Computed values

With LAK on r2SCAN geometries, we obtain for the O atom (of those within 4 Å) whose 1s level changes most at an O vacancy (charge 0) in amorphous InGaZnO4 of low density (4.75 g/cm³) (remark: such values missed their lab check; a learned potential made the glass; some sites aren't minima in HSE06; some sites include a lasting rearrangement of the glass) a size of the quadrupole coupling C_Q of ¹⁷O (mean over the 6 sites where it's bonded to 1 In, 1 Ga and 1 Zn) of 4.75 MHz.